Computed values

| crystal | system | theory | remark | result |
|---|---|---|---|---|
| clean W(110) | reaction [C4H7O]* + Hf(NEtMe)4 → NEtMe* + [C4H7O]Hf(NEtMe)3* (Hf(NEtMe)4 = tetrakis(ethylmethylamido)hafnium) at a full inhibitor layer of butanal (bound by butanal → C4H7O* + ½ H2; 4.0 per nm²), less one molecule per cell,, 1.48 nm² supercell | rev-vdW-DF2//r²SCAN+rVV10 | not checked against measurements | reaction energy (from the separated reactants to the adsorbed products) 0.10 eV |
| Rh(CH2CHCH2)* dissociation to Rh(CH2CHCH)* + H* at the (211) surface of rhodium | - | RPBE//rev-vdW-DF2 | this method puts whole depositions too far uphill | reaction energy (each species adsorbed separately) 0.04 eV |
| elementary step SiBr2Cl* → SiBrCl* + Br* on Si-terminated MoSi2(10-11) (hexagonal phase) | - | RPBE//rev-vdW-DF2 | not checked against measurements; the surface itself rearranges | reaction energy (each species adsorbed separately) -0.89 eV |
| elementary step OH* + * → H* + O* on Mo(110) with 8.0 O/nm² pre-adsorbed | surface cell area 1.12 nm² | optB88-vdW//rev-vdW-DF2 | not checked against measurements | reaction energy (each species adsorbed separately) -0.59 eV |
| scission of surface-bound CH2CHC into surface-bound CH2 and CHC on the Co/Si termination of CoSi(100) | - | RPBE//rev-vdW-DF2 | not checked against measurements | reaction energy (each species adsorbed separately) 0.67 eV |
| amorphous SiO2 with 4.1 OH per nm² | reaction O-[C5H13O2Si]* + Hf(MeCp)2Me(OMe) → O-Hf(MeCp)2(OMe)* + [C5H13O2Si]Me (Hf(MeCp)2Me(OMe) = methoxo(methyl)bis(methylcyclopentadienyl)hafnium) at a full inhibitor layer of trimethoxy(propyl)silane (bound by Si(nPr)(OMe)3 + H* → SiC5H13O2* + CH4O; 2.8 per nm²), less one molecule per cell,, 1.45 nm² cell | rev-vdW-DF2//r²SCAN+rVV10 | not checked against measurements; one patch of a glass that a learned potential made; the separated products may be too high; the slab has a lower form | reaction energy (from the separated reactants to the separated products) -0.47 eV |
| the reaction Ru(cyclo[CH2CHCHCHCHCH])(CO)3* → Ru(CO)3* + cyclo[CH2CHCHCHCHCH]* on Ru(10-11) | - | r²SCAN+rVV10//rev-vdW-DF2 | this method puts whole depositions too far uphill; a ligand is bound by another atom than usual | reaction energy (each species adsorbed separately) -0.55 eV |
| reaction Sc(MeCp)3* → Sc(cyclo[C(CH2)CHCHCHCH])(MeCp)2* + H* on Al/Sc-terminated Al3Sc(111) | - | r²SCAN+rVV10//rev-vdW-DF2 | this method puts whole depositions too far uphill; a bond is so stretched that an adsorbate may be little more than its pieces | reaction energy (each species adsorbed separately) -0.32 eV |
| Si(110) at 1 ML H coverage (one H on every top-layer Si) | reaction Si-H* + MoO2Cl2 → Si-Cl* + MoHO2Cl, 1.25 nm² supercell | rev-vdW-DF2//r²SCAN+rVV10 | not checked against measurements | reaction energy (from the separated reactants to the adsorbed products) 0.17 eV; reaction energy (from the separated reactants to the separated products) 0.51 eV; desorption energy of the gaseous product 0.34 eV |
| β-Si3N4(0001) with 6.0 × 10¹⁴ NH2/cm² and 6.0 × 10¹⁴ NH/cm² | etch step (*N)2GeF2 + HF(g) + H2O(g) → (*N)GeF3···*NH + H2O(g) (HF adding across the Ge-N back bond, with H2O as the proton's relay; once the site has reacted with 1 HF; Ge in place of the reacting Si atom; the site also has a dative bond to *NH2), 1.50 nm² surface cell | HSE06-D3(BJ)//r²SCAN+rVV10 | not checked against measurements | reaction energy (from the separated reactants to the separated products) -0.41 eV; reaction energy (from the separated reactants to the separated products, at the best site found) -0.54 eV; reaction energy (from the separated reactants to the adsorbed products, before desorption) -0.97 eV; desorption energy of the gaseous product 0.56 eV |
| CH2C(CH2)N* → CH2CN* + CH2* on Ni-terminated δ-Ni2Si(100) (b < a < c) | - | optB88-vdW//rev-vdW-DF2 | not checked against measurements | reaction energy (each species adsorbed separately) 0.43 eV |
| a-HfO2 (6.7 OH/nm²) | reaction O-[C4H12NSi]* + MoCl5 → O-MoCl4* + [C4H12NSi]Cl at a full inhibitor layer of bis(dimethylamino)dimethylsilane (bound by SiMe2(NMe2)2 + H* → SiC4H12N* + C2H7N; 1.7 per nm²), 1.19 nm² supercell | HSE06-D3(BJ)//r²SCAN+rVV10 | not checked against measurements; one patch of a glass that a learned potential made; other bonds change too | reaction energy (from the separated reactants to the adsorbed products) -1.46 eV; reaction energy (from the separated reactants to the separated products) -0.56 eV |
| TiN(111), with a full layer of O in the places of the next N, and H on one O in three | reaction O-H* + Ru(tmm)(CO)3 → O-Ru(CO)3(tmm·H)* (Ru(tmm)(CO)3 = tricarbonyl(trimethylenemethane)ruthenium), 0.93 nm² cell | rev-vdW-DF2//r²SCAN+rVV10 | not checked against measurements | reaction energy (from the separated reactants to the adsorbed products) -0.47 eV |
| reaction hfac* + O* → CF3C(O)CC(CF3)O* + OH* on Ir(111) | hfac: hexafluoroacetylacetonate | optB88-vdW//rev-vdW-DF2 | not checked against measurements | reaction energy (each species adsorbed separately) 0.16 eV |
| SiHCl3* dissociation to SiHCl2* + Cl* at the (111) surface of copper | - | rev-vdW-DF2 | not checked against measurements | reaction energy (each species adsorbed separately) -0.55 eV |